Simulation summary

SnGe2Si3N8 [Pm], +2.4% biaxial strain in the (001) plane
functional: PET-OMAD-S (machine-learned potential)
energy relative to the unstrained cell: 11.01 meV/atom
mean in-plane stress, positive in tension: 5.287 GPa

Cd3STe2 [I-4m2], -1% biaxial strain in the (100) plane
functional: DFT (r2SCAN)
energy relative to the unstrained cell: 1.657 meV/atom
mean in-plane stress, positive in tension: -0.703 GPa

Ge₅Si₃ [P3m1], (0001) plane strained biaxially by +1.5%, remaining dimensions unchanged
functional: DFT-PBE
energy relative to the unstrained cell: 5.638 meV/atom
mean in-plane stress, positive in tension: 2.600 GPa

Ga2CS [R3m], +1% uniaxial strain along [0001]
functional: MACE-MPA-0 (machine-learned potential)
energy relative to the unstrained cell: 0.622 meV/atom
uniaxial stress, positive in tension: 1.246 GPa

GeC₇ [P4̄3m], under biaxial strain of +0.5% in the (001) plane
functional: PET-MAD-S 1.6+D3(BJ) (machine-learned potential)
energy relative to the unstrained cell: 0.878 meV/atom
mean in-plane stress, positive in tension: 3.973 GPa

ferroelectric LiNbO₃ [R3c], (101̄0) plane strained biaxially by -1.5%, remaining dimensions unchanged
functional: DFT-PBEsol
energy relative to the unstrained cell: 5.034 meV/atom
mean in-plane stress, positive in tension: -4.689 GPa

HfZr₃C₃N [R3m], under biaxial strain of +0.8% in the (0001) plane
functional: PET-OMAD-S (machine-learned potential)
energy relative to the unstrained cell: 2.119 meV/atom
mean in-plane stress, positive in tension: 3.427 GPa

Cd₅ZnO₆ [P3̄m1], (0001) plane strained biaxially by +4.5%, remaining dimensions unchanged
functional: DFT-PBEsol
energy relative to the unstrained cell: 45.48 meV/atom
mean in-plane stress, positive in tension: 12.12 GPa

CdSeMoO₆, sheet, biaxial strain ε∥ = +1.5%
functional: CHGNet 0.3.0 (machine-learned potential)
energy relative to the unstrained cell: 2.048 meV/atom
mean in-plane stress, positive in tension: 1.365 N/m

wurtzite CdS [P63mc], +6.75% shear strain between [0001] and [1-100]
functional: Stillinger-Weber (force field)
energy relative to the unstrained cell: 13.72 meV/atom
shear stress: 2.606 GPa

Ge₇Si [Cmm2], under biaxial strain of +2% in the (001) plane
functional: MS2
energy relative to the unstrained cell: 9.602 meV/atom
mean in-plane stress, positive in tension: 3.336 GPa

Nb4C2PS [P-6m2], +1.2% biaxial strain in the (0001) plane
functional: SevenNet-l3i5 (machine-learned potential)
energy relative to the unstrained cell: 2.599 meV/atom
mean in-plane stress, positive in tension: 2.470 GPa